Calculated properties

We ran PBE on C<sub>3</sub>Nb<sub>3</sub>Ta (R3m, no. 160) (biaxial ε<sub>∥</sub> = +1%, (0001) plane) and found that its density of states within about 0.2 eV of the Fermi energy is 0.364 states/eV per atom, its strain energy per atom is 4.075 meV/atom and its avg. in-plane stress (+ = tension) is 5.115 GPa.

When CGePbSn (P3m1, no. 156) is calculated with LDA, the density of states within about 0.2 eV of the Fermi energy is 0.248 states/eV per atom.

When γ-Nb4N3 (I4/mmm) is calculated with PW91, the density of states within about 0.2 eV of the Fermi energy is 0.406 states/eV per atom.

We ran PBE on NiMo (P2/m) and found that its density of states within about 0.2 eV of the Fermi energy is 0.898 states/eV per atom.

When ordered CdS<sub>0.4</sub>Se<sub>0.6</sub> (C2/m, no. 12) (+4.5% [100]/[010] shear strain) is calculated with rSCAN, the density of states within about 0.2 eV of the Fermi energy is 0.030 states/eV per atom.

When Bi<sub>2</sub>Na (Fd-3m, no. 227) is calculated with rSCAN (remark: doubtful), the density of states within about 0.2 eV of the Fermi energy is 0.576 states/eV per atom.

When CrSi2-type Ge<sub>2</sub>Ta (ε = +3% along [0001], all other strain components zero) is calculated with optB88-vdW, the density of states within about 0.2 eV of the Fermi energy is 0.412 states/eV per atom and the uniaxial stress σ (positive in tension) is 9.958 GPa.

When AlB2-type B<sub>2</sub>Y is calculated with LDA+SOC, the density of states within about 0.2 eV of the Fermi energy is 0.334 states/eV per atom and the Fermi-surface average of v<sub>F</sub> is 5.954 10⁵ m/s.

When Cd5SeTe4 (I4/mmm) (at 4 GPa) is calculated with r2SCAN, the density of states within about 0.2 eV of the Fermi energy is 0.339 states/eV per atom.

When Co2AlSi2 (P-3m1) (+3.38% shear strain between [11-20] and [0001]) is calculated with PBEsol, the density of states within about 0.2 eV of the Fermi energy is 0.304 states/eV per atom.

When CdPbSe<sub>3</sub>Sn (I4mm, no. 107) (P = 8 GPa) is calculated with r2SCAN, the density of states within about 0.2 eV of the Fermi energy is 0.074 states/eV per atom.

We ran WC on CuIn2 (P-3m1) and found that its density of states within about 0.2 eV of the Fermi energy is 0.330 states/eV per atom and its Fermi-surface average of v<sub>F</sub> is 11.13 10⁵ m/s.